Simulation summary

Crystal, Space group, Case, Method, Remark, Result
monoclinic SrCuInS3, P2_1/m, Cu-site vacancy, DD-RSH-CAM, -, (1-/0) level relative to the valence band maximum 0.60 eV; (1-/0) level's depth below the conduction band minimum 1.73 eV
monoclinic HfO2, P21/c, S on O's site next to Si on Hf's site, PBE0, the host may rearrange around S_O–Si_Hf(+8); S_O–Si_Hf(+8) may not be converged; S_O–Si_Hf(+4) has rearranged away from the named sites; a level of S_O–Si_Hf may be missing, (4+/8+) level relative to the valence band maximum 1.05 eV